AlCo2Mo (No. 123) was studied in DFT-r2SCAN (remark: doubtful: it relaxed to a cell whose proportions differ from the given one's by over 8%), where its net magnetic moment equals 0.8 μB per atom.